Formula; Space group; System; Functional; Remark; Result
bare θ-TaN(0001), ending in Ta; -; ordered monolayer of the phosphonic acid C8H19O3P (R-PO(OH)2 → RPO3H* + ½ H2, R = octyl), 4.48 × 10¹⁴ molecules/cm², 1 per cell; BEEF-vdW on rev-vdW-DF2 geometries; not checked against measurements; Φ_bare 5.26 eV
amorphous In-Zn oxide (In:Zn = 1:2); -; O atom (bonded to 2 In and 2 Zn at 2.00 to 2.19 Å), defect-free, quenched sample 3; LAK on r2SCAN geometries; "such values missed their lab check; a learned potential made the glass"; nuclear quadrupole coupling constant C_Q of ¹⁷O 2.72 MHz
bare Pt(111) slab; -; "N atom (in C6H18N3Si; bonded to 2 C and Si) of reacted SiH(NMe2)3 (split into C6H18N3Si (on Pt) and H (on Pt)), θ = 0.94 nm⁻²"; r2SCAN ΔSCF on r2SCAN+rVV10 geometries; "not checked against measurements; other products may be lower"; initial-state part of the N 1s shift (relative to N bonded to 2 C and Si in gaseous SiH(NMe2)3, after adding the adsorbate-free surface's work function) 2.24 eV
amorphous InZnO_x (In/Zn = 1/3); -; "In atom (bonded to 6 O; to 5 O without the defect; 3.62 Å from the defect) at an O vacancy holding two H (charge +2; as one H on metal and a hydroxyl; the missing O was bonded to 3 In and 1 Zn; nearest metals Zn at 1.7 Å, In at 2.0 Å, In at 2.6 Å, In at 3.0 Å and In at 3.6 Å)"; HSE06 on r2SCAN geometries; "such values missed their lab check, which had only other elements; a learned potential made the glass"; C_Q(¹¹⁵In) -220 MHz
CuAu-I ordered InGaAs2; P-4m2; substitutional chromium impurity at the gallium site, total spin moment of 3 μB in the 0 charge state and 4 μB in the -1 charge state; HISS + one-dimensional multiphonon theory with HSE06 coupling; "from an extrapolated curve; other routes probably dominate; such values missed their lab check badly, and real capture can be far faster"; direct non-radiative multiphonon capture cross-section for holes at 300 K, defect initially in charge state -1 6e-14 cm²
LaF3(0001); -; ligand transfer F* + B(NMe2)3 → NMe2* + BF(NMe2)2, which hands NMe2 to a top La atom (originally bonded to 9 F), 1.33 nm² cell; rev-vdW-DF2//r2SCAN+rVV10; not checked against measurements; binding energy of the reactant on the surface before reaction (negative if bound) -0.64 eV
Al2SbAs; P-4m2; substitutional beryllium impurity at the aluminum site, chemically ordered alloy; HSE06; not checked against measurements; "most positive stable charge state 0.00 e; lowest stable charge state -1 e"
H diffusion along the coincidence interface of Cu(111) with two sheets of graphene; -; supercell with 12:13 surface unit cells, rotation angle 16.1°, in-plane strains in graphene of -1.5% and -1.5%; r2SCAN+rVV10; "the same calculation in r2SCAN missed its lab check; an idealized interface"; energy change on segregation from the lowest-energy site in bulk Cu (negative if energetically favourable) -0.68 eV
bare Ru(0001); -; band of the antisymmetric W-F stretch of F bonded to Ru and W (one mode per cell) at the reacting site after the step WF5* → WF4* + F* (earlier: WF6 dissociates at its bond to F), 1.0 nm² cell; rev-vdW-DF2; the product may have lower forms; mean bond length ⟨r⟩ of the stretching bonds 1.950 angstrom
gas-phase dissociation SiCl2(NEt2) → SiCl(NEt2) + Cl; -; -; CCSD(T)//ωB97X-D3(BJ); not checked against measurements; BDE at 0 K 2.62 eV
Ni2Al3; P-3m1; B migration by the interstitial mechanism, at rest B takes a site of Ni and pushes that atom out, in the fastest direction, within the (001) plane, under 1 bar each of B2H6 and H2, as if the solution stayed dilute and no compound formed; RPBE + harmonic transition-state theory on rescaled r2SCAN geometries and vibrations; "not checked against measurements; the lowest interstitial has a host atom off its site, which may take a high barrier to reach; in the undisturbed crystal it would dissolve less, bind to vacancies more strongly and perhaps move faster; reaching this path from the most stable site may cost more; beyond the dilute limit, so only a formal value"; log10 permeability in atoms/(m·s) at 800 °C 17.3
Rh(111) with a terrace F coverage of 1.0 nm⁻²; -; etch step *RhF3 + *F → RhF4(g) (the Rh is an adatom, and takes F from the terrace), 0.99 nm^2 surface supercell; r2SCAN+rVV10; "not checked against measurements; r2SCAN+rVV10's magnetism here may be an artefact; the initial surface has a lower form; the open-shell product is less sure"; energy change of reaction through to fully separated products 3.98 eV
gaseous Rh(CO)3; -; name: tricarbonylrhodium; G0W0@ωB97X-D3(BJ)//ωB97X-D3(BJ); not checked against measurements; "ionisation energy of occupied level 13, counted from the highest, degenerate levels grouped 16.9 eV; ionisation energy of occupied level 14, counted from the highest, degenerate levels grouped 19.3 eV; ionisation energy of occupied level 15, counted from the highest, degenerate levels grouped 19.6 eV; ionisation energy of occupied level 16, counted from the highest, degenerate levels grouped 35.2 eV"
amorphous InGaO_x (In/Ga = 2/1); -; "O atom (bonded to 2 In and 1 Ga; 2.73 Å from the defect) at an O vacancy with one H 4.4 Å away (charge +1; as H on metal; the missing O was bonded to 1 In and 2 Ga; the metals nearest to the vacant site are Ga at 2.1 Å, Ga at 2.5 Å, In at 2.7 Å, In at 3.1 Å and Ga at 3.2 Å)"; r2SCAN; "not checked against measurements; a learned potential made the glass; without the cell's charged background, about 0.2 eV higher per unit of positive charge; with the core hole its sign may differ"; "initial-state O 1s core-level binding energy shift relative to the O average in the defect-free film 0.03 eV; O 1s binding energy shift in the initial-state approximation, relative to the same atom without the defect 0.11 eV"
surface-fluorinated bixbyite In2O3(111) (3.4 F_br/nm²); -; "surface O atom (bonded to H and 3 In; 0.8 Å below the adsorbate-free surface's top heavy atom) beside reacted HCOOH (split into CHO2 (on In) and H (on O)), θ = 0.56 nm⁻²"; PBEsol ΔSCF on r2SCAN+rVV10 geometries; "its lab check passed, but had no case like this; other products may be lower"; "O 1s binding energy (referenced to the vacuum level of the adsorbate-free surface, calibrated to one measured line) 537.98 eV; O 1s BE shift from the substrate signal 2.39 eV"
hydroxylated hexagonal La2O3(0001), with 10.0 OH per nm²; -; etch step *La + *OH + HF(g) → *La-F + H2O(g) (HF turning OH into H2O), supercell cross-section 1.20 nm²; r2SCAN+rVV10; "not checked against measurements; a higher saddle may lie on the way; the saddle covers only a later part of the step; the saddle covers only part of the step; the surface has many forms, and lower ones may exist; the surface is metastable, as it has a lower form"; backward barrier from the surface-bound products 0.12 eV